crystal	case	method	remark	result
first transition state in the aqueous cleavage of the Zn-O bond of Zn(OH)(H2O)2-OZn(OH)(H2O)2 (a cluster model of an oxide of In, Ga, Zn or Sn, such as IGZO or ITO) by NH2OH (by its O)	3 further explicit waters, etchant at 1 mol/L, a path on which the metal first binds the new group; at this point: Zn-O forms	B3LYP-D4/C-PCM	-	d(Zn–O) for the bond to the leaving group 1.978 Å; magnitude of the imaginary frequency ν‡ 90 1/cm; length of the forming Zn–O bond 2.900 Å; ∠(forming bond, bond to LG) 75 degrees
second transition state in the aqueous cleavage of the Zn-O bond of Zn(OH)(H2O)2-OGa(OH)2(H2O) (a cluster model of an oxide of In, Ga, Zn or Sn, such as IGZO or ITO) by HCl	3 further explicit waters, etchant at 1 mol/L, its parts already together, a path on which the metal first binds the new group; at this point: Zn-O breaks	B3LYP-D4/C-PCM	-	d(Zn–O) for the bond to the leaving group 2.608 Å; magnitude of the imaginary frequency ν‡ 84 1/cm
first transition state in the aqueous cleavage of the Zn-O bond of Zn(OH)(H2O)2-OZn(OH)(H2O)2 (a cluster model of an oxide of In, Ga, Zn or Sn, such as IGZO or ITO) by HF2⁻	3 further explicit waters, etchant at 1 mol/L, a path on which the metal first binds the new group; at this point: Zn-F forms	B3LYP-D4/C-PCM	-	d(Zn–O) for the bond to the leaving group 1.942 Å; magnitude of the imaginary frequency ν‡ 101 1/cm; length of the forming Zn–F bond 2.571 Å; ∠(forming bond, bond to LG) 84 degrees
gaseous Zn(dmae)⁺	singlet, cation of: (2-dimethylaminoethoxo)zinc	ωB97X-D3(BJ)	the ion is at best metastable	Zn–O distance 1.800 Å; Zn–N distance 1.997 Å; N–Zn–O angle 100 degrees
second transition state in the aqueous cleavage of the Zn-O bond of Zn(OH)(H2O)2-OIn(OH)2(H2O) (a cluster model of an oxide of In, Ga, Zn or Sn, such as IGZO or ITO) by oxalic acid	3 further explicit waters, etchant at 1 mol/L, a path on which the metal first binds the new group; at this point: Zn-O forms	B3LYP-D4/C-PCM	the vibrations don't confirm a saddle	d(Zn–O) for the bond to the leaving group 1.960 Å; magnitude of the imaginary frequency ν‡ 26 1/cm; length of the forming Zn–O bond 2.978 Å; ∠(forming bond, bond to LG) 84 degrees
gaseous Zn(OEt)	name: ethoxozinc	ωB97X-D3(BJ)	-	Zn–O distance 1.824 Å
fourth transition state in the aqueous cleavage of the Zn-O bond of Zn(OH)(H2O)2-OGa(OH)2(H2O) (a cluster model of an oxide of In, Ga, Zn or Sn, such as IGZO or ITO) by oxalic acid	3 further explicit waters, etchant at 1 mol/L, a path on which the metal first binds the new group; at this point: Zn-O breaks	B3LYP-D4/C-PCM	-	d(Zn–O) for the bond to the leaving group 2.750 Å; magnitude of the imaginary frequency ν‡ 89 1/cm
intermediate in the aqueous cleavage of the Zn-O bond of Zn(OH)(H2O)2-OSn(OH)3 (a cluster model of an oxide of In, Ga, Zn or Sn, such as IGZO or ITO) by HCl	3 further explicit waters, etchant at 1 mol/L, its parts already together, a path on which the metal first binds the new group; at this point: with the bond whole and a new group other than water on the metal	B3LYP-D4/C-PCM	-	d(Zn–O) for the bond to the leaving group 2.027 Å; Zn–Cl bond distance (new bond) 2.232 Å; angle subtended at the central atom by the added group and the leaving group 115 degrees